DFT results

Calculations on LaIr2AsSi (space group I4mm) with HSE06 (remark: without LO-TO splitting) yield a highest zone-center phonon of 380 cm⁻¹.

Calculations on Co5Rh (space group P-62m) with r²SCAN yield a volume of 11.3 Å³ per atom.

Calculations on Ge2H2Cl4 (space group P2_1/c) with r²SCAN+D3(BJ) yield a density of 2.555 g/cm³, a mean distance to the nearest neighbour of 1.834 Å, a lattice constant a of 7.145 Å, a lattice constant b of 6.629 Å, a lattice constant c of 8.219 Å and a β of the conventional cell of 105.2 °.

With PBEsol, we obtain for GaAuY (space group C2/m) a bulk modulus of 103 GPa.

Calculations on K2Mg2SbBi (space group P4mm) with LDA yield a theoretical smallest direct gap of 0.958 eV.

With SevenNet-l3i5 (machine-learned potential), we obtain for AgTcF6 (space group R-3) (remark: without LO-TO splitting) a highest zone-center phonon of 566 cm⁻¹.

With r²SCAN, we obtain for CuNb4Te8 (space group F-43m) a bulk modulus of 62 GPa.

With HSE06+D3(BJ), we obtain for C10H6As4Se4 (space group Fmmm) a volume of 16.5 Å³ per atom.

With r²SCAN, we obtain for cesium hexabromouranate(IV) (space group Fm-3m) a magnetic moment of 0.22 μB per atom.

Calculations on Cu2AgMn (space group R-3m) (under 10 GPa pressure) with PBEsol yield a volume of 12.5 Å³ per atom.

Calculations on Al2CoIr2FeTa2 (space group P-4m2) with MACE-MPA-0 (machine-learned potential) (remark: doubtful: it relaxed to a cell whose proportions differ from the given one's by over 8%) yield an elastic constant C44 of 120.2 GPa, a Poisson's ratio (Hill average) of 0.392, a longitudinal speed of sound in a polycrystal of 4.639 km/s, a transverse speed of sound in a polycrystal of 1.955 km/s and an elastic Debye temperature of 272.1 K.

Calculations on Co2LaGe2 (space group I4/mmm) with PET-OMat-S (machine-learned potential) (remark: without LO-TO splitting) yield a highest zone-center phonon of 271 cm⁻¹.

With PBEsol+SOC, we obtain for CsCl-type PdMn (remark: not the ground state) a theoretical band gap of 0.00 eV. Experiment gives PdMn (P4/mmm) a band gap of 0 eV (metallic, no gap).

Calculations on MgLi2SiS4 (space group I-42m) with PBEsol yield a hole mass (harmonic mean over directions) of 1.423 m_e, a shear modulus (Hill average) of 18.57 GPa, a Young's modulus (Hill average) of 49.09 GPa, an elastic constant C11 of 68.14 GPa and an elastic constant C12 of 45.26 GPa.

With PBEsol, we obtain for Al8Ru5CoPt2 (space group I4/mmm) ((100) biaxial strain, ε = -2%) a volume of 12.8 Å³ per atom.

Calculations on PbSrBa2S4 (space group P2/m) (fixed Ba2SrCaS4 cell) with r²SCAN (remark: doubtful) yield an electron effective mass of 0.48 electron masses.